First-principles data

Compound  Symmetry  Functional  Result
patronite VS4  C2/c  r2SCAN+rVV10  elastic constant (C11) 78.5 GPa; elastic constant (C12) 8.9 GPa; elastic constant (C13) 27.9 GPa; elastic constant (C22) 30.0 GPa; elastic constant (C23) 8.4 GPa; elastic constant (C33) 36.9 GPa
KLi2AgBr4  #121  r2SCAN+rVV10  nearest neighbours (Li–Br) 2.55 Å; nearest neighbours (Ag–Br) 2.70 Å; nearest neighbours (K–Br) 3.10 Å
Nb6WMo5  Immm  r²SCAN  unscreened plasma energy of free electrons 7.94 eV; least unscreened plasma energy over polarisations 7.66 eV; lowest plasmon 10.71 eV; plasmonic quality −ε1/ε2 at 633 nm 0.18; sunlight absorbed by an opaque piece 32 %; daylight through a 10 nm film 21 %
TlAgAu2F8  #82  r²SCAN  volume 15.5 Å³/atom